Simulation summary

With HSE12, we obtain for Nb4Mn4Ni4AlGa3 (P-43m) (remark: doubtful: it includes the strain energy of another functional's geometry) a ΔE_mix vs. F-43m NbMnNiAl and F-43m NbMnNiGa of -0.278 meV atom⁻¹.